| formula | symmetry | method | remark | magnetic moment [μB/atom] |
|---|---|---|---|---|
| DyPtAu | P-62m | DFT-r2SCAN | 4f moments left out | 0.00 |
| V2NiPtSi2 | Pmn21 | DFT-r2SCAN | - | 0.00 |
| YRuBO5 | No. 2 | DFT-r2SCAN | - | 0.00 |
| La2YRhO6 | No. 31 | DFT-r2SCAN | - | 0.00 |
| CrGe2O6 | No. 43 | r²SCAN+U | the magnetic order is undecided | 0.22 |
| Mo3Te5 | No. 2 | r²SCAN+rVV10 | the magnetic order is undecided | 0.01 |
| Ti2Te3 | No. 12 | r²SCAN+rVV10 | - | 0.39 |
| Ba2LaSc2AlO8 | No. 26 | DFT-r2SCAN | - | 0.00 |
| Sc3In2N5 | No. 65 | DFT-r2SCAN | - | 0.00 |
| Mo(NH3)F6 | No. 8 | r²SCAN+rVV10 | - | 0.00 |
| NiRuCl6 | No. 5 | r²SCAN+U+rVV10 | - | 0.00 |
| Sc2Al | No. 194 | DFT-r2SCAN | - | 0.26 |